Simulation summary

r2SCAN gives the (010) surface of TiTaAl₄ intermetallic [Cmcm] (12.2 Å film) a computed VBM–CBM gap of 0.0 eV.
r2SCAN predicts that Co₃Ni₃Cu intermetallic [P6₃/m] has an average DOS within approximately ±0.4 eV of the Fermi level of 0.931 states/eV per atom, a spin polarisation in the vicinity of the Fermi level of -68.79 % and a max. atomic spin moment ms of 1.996 Bohr magnetons.
PBEsol predicts that the (010) surface of titanium indium selenide (Ti₃In₂Se₆) [C2/m] (5.3 Å film) has a vacuum work function of 4.6 eV.
EV93 gives a 2D sheet of P an E_vac − E_VBM of 4.8 eV.
r2SCAN gives a Pb atom occupying a Ga lattice site in palladium gallium arsenide (Pd₇GaAs₂) [I4/mmm] (1 in 5) an average DOS within approximately ±0.4 eV of the Fermi level of 0.370 states/eV per atom.
HSE06 predicts that the (110) surface of Pb₄SSe₂Te [P4/mmm] (12.3 Å film) has an E_vac − E_CBM of 3.3 eV.
r2SCAN predicts that the (101̄0) surface of BaCu₂Al intermetallic [R3̄m] (6.2 Å film) has a computed VBM–CBM gap of 0.0 eV.
HSE06 predicts that a (10-10) film of AuGa (about 10 Å thick, with Si for the outermost Ga) has a vacuum work function of 4.7 eV.